Computed values

r2SCAN+rVV10 predicts that the etch step (*N)2SiF2 + HF(g) + H2O(g) → (*N)SiF3 + *NH + H2O(g) (HF breaking the Si-N back bond, with H2O as the proton's relay; once the site has reacted with 1 HF) on a-Si3N4 (NH2 areal density = 4.3 nm⁻², NH areal density = 4.3 nm⁻²) (Si center, neighbors before reaction F (1.59 Å), F (1.61 Å), N (1.73 Å) and N (1.75 Å), scission of the 1.73 Å bond, 1.16 nm² cell) (remark: not checked against measurements; a proton is already shared or passed in the adsorbed state; one patch of a glass that a learned potential made; one site of one small amorphous model; the surface is metastable, as it has a lower form) has a co-adsorption energy of the two reactant molecules (negative if bound) of -1.33 eV. RPBE//r2SCAN+rVV10 gives the etch step (*O)3Si(NH2) + HF(g) + H2O(g) → (*O)3SiF + H2O(g) + NH3(g) (HF replacing NH2, with H2O as the proton's relay) on NH2-terminated α-cristobalite SiO2(101) at 4.9 NH2 nm⁻² (1.63 nm² supercell) (remark: not checked against measurements; the surface is metastable, as it has a lower form) a co-adsorption energy of the two reactant molecules (negative if bound) of -0.73 eV, a reaction energy from separated reactants to separated products of -0.78 eV, a ΔE_r for the most favorable site identified (isolated reactants → isolated products) of -0.91 eV, a final-state energy relative to the separated reactants (products still adsorbed) of -1.00 eV and a desorption energy E_des of both gas-phase products of 0.22 eV. HSE06-D3(BJ)//r2SCAN+rVV10 predicts that the etch step (*Ge)(*GeH)2Ge(OH) + H2O(g) + NH3(g) → (*GeH)2Ge(OH)2 + *GeH + NH3(g) (H2O breaking the Ge-Ge back bond, with NH3 as the proton's relay) on Ge(110) surface with each topmost Ge atom bonded to one H atom (1.36 nm² supercell) (remark: not checked against measurements) has a co-adsorption energy of the two reactant molecules (negative if bound) of -0.85 eV, a reaction energy from separated reactants to separated products of 0.46 eV, a final-state energy relative to the separated reactants (products still adsorbed) of 0.28 eV and an energy required to desorb the volatile reaction product of 0.19 eV.